Calculated properties

Cleavage on the (110) plane of nickel monosilicide (space group Pnma, no. 62) (MnP structure type (lattice constants b < a < c), non-planar cut whose two sides interpenetrate by 0.40 Å, symmetric Si termination) was studied in r²SCAN+rVV10 on r²SCAN geometries (remark: not checked against measurements; this cut was chosen for its relaxed work, and a flat one may break fewer bonds), where its sum of the unrelaxed surface energies of the two cleavage faces (γ1 + γ2) equals 5.25 J m-2 and its maximum traction under rigid separation (estimated at the r2SCAN peak-traction opening) equals 30.1 GPa.

Within r2SCAN, cleavage on the (100) plane of palladium monosilicide (space group Pnma, no. 62) (MnP-type cell with c > a > b, cleaved at a 0.83 Å layer spacing, leaving Si atoms topmost on each face) (remark: not checked against measurements) is found to have a sum of the unrelaxed surface energies of the two cleavage faces (γ1 + γ2) of 3.58 J m-2, a σ_max of the rigid traction–separation curve of 25.4 GPa, a critical opening δc at peak cohesive stress of 0.6 angstrom and a rigid decohesion energy per bond crossing the cleavage plane of 0.59 eV.